First-principles data

[DFT (r2SCAN)] La4IrIn2 [C2/m, no. 12]: mean Bader charge (La) = 1.23 e, mean Bader charge (Ir) = -2.06 e, mean Bader charge (In) = -1.44 e